Compound; Space group; System; Theory; Remark; Result
K2Na2SSe; P4mm; neutral H interstitial, 24-atom cell; N12; -; "M_tot per cell 1 μB; largest local magnetic moment (spin contribution) 0.220 μB"
ordered K2.5Li0.5Sb; R-3m, no. 166; -; r2SCAN; -; "lattice parameter a 5.988 Å; c lattice constant 29.27 Å"
Ga8PAs6Sb; Pm, no. 6; Se_As (site 6 of 6), site fraction 1/12; LDA; doubtful: it includes the strain energy of another functional's geometry; ΔE_sub 0.2 eV
NiAuSn6; C2/m; -; PBEsol; -; formation enthalpy -0.1 eV atom⁻¹
YTi2Ni9; R-3m; -; HISS; -; volume per atom 12 Å^3/atom
(0001)-oriented Ta5Mo2 surface; R-3m, no. 166; t_film = 6.5 Å; r2SCAN; -; vacuum work function 3.6 eV
(110)-oriented AgInSn surface; F-43m, no. 216; t_film = 4.7 Å; r2SCAN; -; DOS near E_F (about ±0.2 eV) 0.431 states/eV per atom
NbNi4Al5; P4/mmm, no. 123; Va_Al⁰ (site 3 of 3), supercell of 40 atoms; BEEF-vdW; -; DOS near E_F (about ±0.4 eV) 0.469 states/eV per atom
Ni6AlTe2; Cm; neutral Te vacancy (8-fold site), 36-atom cell; r2SCAN; -; DOS near E_F (about ±0.4 eV) 0.861 states/eV per atom
(11-20)-oriented Co3NiCu2 surface; P-6m2, no. 187; t_film = 7.4 Å; r2SCAN; -; γ_surf 2.2 J/m²
YOs2Si2; I4/mmm; (100) surface, 4.1 Å film; PBEsol; -; vacuum work function 4.5 eV
BeHg6Te7; R3, no. 146; Zn_Hg (site 1 of 2), site fraction 1/12; HSE06; doubtful: it includes the strain energy of another functional's geometry; ΔE_sub -0.6 eV